Computed values

Compound & Space group & Case & Functional & Work function φ [eV] \\
\hline
ErPtBi & F-43m & (100) surface, ending in Pt over ErBi & r2SCAN & 3.89 \\
SrCa$_{2}$Ag$_{2}$Al$_{7}$ & No. 166 & (0001) face, outermost layer Ca, subsurface 3 Al & r2SCAN & 1.68 \\
HfGeS & P4/nmm & (100) surface, ending in HfGeS over HfGeS & r2SCAN & 4.44 \\
Y$_{3}$Mg$_{3}$Ir$_{2}$Pt & No. 189 & (10-10) face, outermost layer Y, subsurface Ir & r2SCAN & 3.01 \\
CoNiAs4 & P2/m & (001) surface, ending in As over Co & r2SCAN & 4.94 \\
SrZn$_{11}$ & No. 141 & (210) face, outermost layer Zn, subsurface 3 Zn & r2SCAN & 3.71 \\
BaSrAg$_{3}$ & No. 63 & (010) face, outermost layer Sr, subsurface Ag & r2SCAN & 2.63 \\
Bi$_{2}$CuSnS$_{5}$ & No. 36 & (010) face, outermost layer S, subsurface Bi & r2SCAN & 4.30 \\
Nb3Se4 & P63/m & (21-30) surface, ending in half a plane of Se over Nb, Se, Nb, Nb, Se, 2 Se, Se, Nb and Nb & r2SCAN & 4.50 \\
LaMgRh & Pnma & (101) surface, ending in Mg over Rh & r2SCAN & 3.04 \\
La3TlC & Pm-3m & (100) surface, ending in LaTl over La2C & r2SCAN & 2.81 \\
Y$_{3}$Pd$_{5}$ & No. 63 & (001) face, outermost layer Pd, subsurface 2 Y & r2SCAN & 3.67 \\